DFT results

formula & symmetry & system & theory & result \\
\hline
LiCuZnHfS4 & P222 & +1% uniaxial strain along [010] & GGA-PBEsol & effective mass of electrons 0.50 m₀ \\
tetragonal AuCuIn$_{2}$O$_{2}$Se$_{2}$ & P$\bar{4}$m2 & - & GGA-PBEsol & E$_{f}$ -0.59 eV per atom \\